According to r2SCAN+rVV10, the Ar interstitial (Ar_i) in ordered AlSb0.75As0.25 [P-43m] (chemically ordered alloy) has a net atomic charge of Ar from Bader analysis, defect charge state 0 of -0.21 e.
According to r²SCAN, the Ar interstitial (Ar_i) in zinc-blende GaP has a net atomic charge of Ar from Bader analysis, defect charge state +2 of -0.07 e and a net atomic charge of Ar from Bader analysis, defect charge state 0 of -0.17 e.
According to r2SCAN+rVV10, the Ar interstitial (Ar_i) in AlSb [F-43m] has a net atomic charge of Ar from Bader analysis, defect charge state 0 of -0.22 e.